amorphous InGaZnO4, O atom (bonded to 1 In, 1 Ga and 1 Zn; to 1 In, 1 Ga and 2 Zn without the defect; 2.51 Å from the defect) at an O vacancy (charge 0; the missing O was bonded to 3 In and 1 Ga; nearest metals In at 1.5 Å, In at 2.1 Å, Ga at 2.5 Å, In at 2.8 Å and Ga at 3.5 Å) by HSE06 on r2SCAN geometries (remark: such values missed their lab check; a learned potential made the glass) → ¹⁷O C_Q 5.80 MHz